DFT results

formula & system & functional & remark & quadrupole coupling C_Q of ¹⁷O [MHz] \\
\hline
a-InGaZnO₄ at a low density of 5.53 g/cm³ & O atom (bonded to 2 In and 2 Zn; 3.74 Å from the defect) at interstitial H (charge +1; as a hydroxyl; nearest metals Zn at 2.4 Å, Ga at 2.6 Å, Ga at 2.6 Å, In at 3.1 Å and Zn at 3.2 Å) & LAK on r²SCAN geometries & such values missed their lab check; a learned potential made the glass; the sign means little, as η is near 1 & 1.36 \\